First-principles data

Task: estimate the PBEsol result for the neutral v_In defect in In₂NNi₆ (P4/mmm, no. 123) (36-atom host supercell).
Answer: average DOS within approximately ±0.4 eV of the Fermi level 0.818 states/eV per atom

Q: What does HSE03 give for the Bi_Pt defect in fluorite-type platinum dialuminide (1 in every 16 substituted)?
A: The average DOS within approximately ±0.4 eV of the Fermi level is 0.323 states/eV per atom.

Task: estimate the r2SCAN+SOC result for Bi substituting for Ti in orthorhombic LaTiO3 (Pnma) (1 in 8).
Answer: average DOS within approximately ±0.4 eV of the Fermi level 0.494 states/eV per atom

Q: What does PBEsol give for HfNbTi2O8 (Cmmm)?
A: The average DOS within approximately ±0.4 eV of the Fermi level is 0.475 states/eV per atom, the electron spin polarization in an energy window around E_F is 26.49 %, the G_Hill is 100.5 GPa, the aggregate Young's modulus Y (VRH) is 262.2 GPa, the largest local magnetic moment (spin contribution) is 0.203 μB and the Poisson's ratio ν_H in the Hill approximation is 0.305.

Q: What does r²SCAN give for a neutral Sr vacancy in Sr2TiTaO6 (Fm-3m) (30-atom cell)?
A: The average DOS within approximately ±0.4 eV of the Fermi level is 0.172 states/eV per atom.

Task: estimate the HSE06 result for niobium digermanide (P3₂12, no. 153).
Answer: average DOS within approximately ±0.4 eV of the Fermi level 0.294 states/eV per atom

Q: What does HSE06 give for In₂Nb₃Rh₄V (Amm2, no. 38) (remark: doubtful: the average over energy may be far from the value at the Fermi level itself, and can even change the other way)?
A: The average DOS within approximately ±0.4 eV of the Fermi level is 0.454 states/eV per atom.

Task: estimate the PBEsol result for the Sb_Pt defect in alpha-diplatinum silicide (1 in every 16 substituted).
Answer: average DOS within approximately ±0.4 eV of the Fermi level 0.373 states/eV per atom

Q: What does PBEsol give for the P_N defect (next to 3 Sc and 3 Zr) in N₈Sc₅Zr₃ (R-3m, no. 166) (1 in every 16 substituted)?
A: The average DOS within approximately ±0.4 eV of the Fermi level is 0.206 states/eV per atom.

Task: estimate the r2SCAN+SOC result for N₄TiZr₃ (Cmmm, no. 65).
Answer: average DOS within approximately ±0.4 eV of the Fermi level 0.367 states/eV per atom

Task: estimate the r²SCAN result for the neutral v_As defect in AsSc₃Te₃ (P2₁/m, no. 11) (28-atom host supercell).
Answer: average DOS within approximately ±0.4 eV of the Fermi level 0.266 states/eV per atom

Q: What does WC give for the O_P defect in BaCu₂P₄ (Fddd, no. 70) (1 in every 24 substituted)?
A: The average DOS within approximately ±0.4 eV of the Fermi level is 0.183 states/eV per atom.